Formula & Case & Functional & Remark & Result \\
\hline
α-cristobalite SiO$_2$(101) with 4.9 Si-CH$_3$ per 100 Å² & etch step (*O)3Si(CH3) + HF(g) + HF(g) → (*O)3SiF + CH4(g) + HF(g) (HF replacing CH3, with a second HF as the proton's relay), 1.63 nm² cell & r2SCAN+rVV10 & not checked against measurements & coadsorption energy E$_{coads}$ of both reactant molecules (negative = bound) -0.97 eV; reaction energy from separated reactants to separated products -1.66 eV; reaction energy from separated reactants to adsorbed products -2.08 eV; combined desorption energy of the two volatile products 0.42 eV \\
amorphous In-Zn oxide (In:Zn = 2:1) & O atom (bonded to 4 In; 2.79 Å from the defect) at an O vacancy holding one H (charge -1; as H on metal; the missing O was bonded to 3 In; nearest metals In at 1.8 Å, In at 2.1 Å, In at 2.7 Å, In at 3.5 Å and In at 3.6 Å) & HSE06 on r2SCAN geometries & such values missed their lab check; a learned potential made the glass; it may ionize in a larger cell; metals trap two of the electrons, and in HSE06 such forms are almost never as stable as charge +1 & ¹⁷O quadrupole coupling C_Q (eQV_zz/h) -1.26 MHz \\
ZrO$_2$($\bar{1}$11) (monoclinic, clean surface) & W atom (in Cl5W; bonded to 5 Cl, and to O of the surface) of reacted WCl6 (split into Cl5W (on O and Zr) and Cl (on Zr)), coverage 0.75 per nm² & r2SCAN ΔSCF on r2SCAN+rVV10 geometries & not checked against measurements; other products may be lower; less sure, as electrons probably drifted into a level that the hole pulls down; less sure for a transition metal in a compound & W 4f7/2 chemical shift referenced to the tungsten atom bonded to 6 Cl in the free WCl$_6$ molecule -1.94 eV; W 4f7/2 final-state shift (screening part only) vs. W bonded to 6 Cl in WCl$_6$(g) -1.58 eV \\
0.5 ML O(3-fold hollow)/Mo(110)-(2×1) & surface Mo atom (bonded to O and 10 Mo, and to F of the adsorbate; 1.2 Å below the adsorbate-free surface's top heavy atom; one of 3 alike) beside reacted ClF3 (split into Cl (on Mo) and 3 × F (on Mo)), coverage 0.89 per nm² & r2SCAN+rVV10 & other products may be lower & d_Mo-O 2.05 Å; shortest Mo–Mo bond 2.50 Å; longest Mo–Mo bond 3.26 Å; bond length between surface Mo and adsorbate F 2.21 Å \\